Simulation summary

According to DFT-r2SCAN, BaSrCa2Te8 (P422) has an effective mass of electrons of 0.43 m0. At the r2SCAN+SOC level, monoclinic AlAuSSe (Cm) (remark: doubtful) shows an effective mass of electrons of 0.31 m0.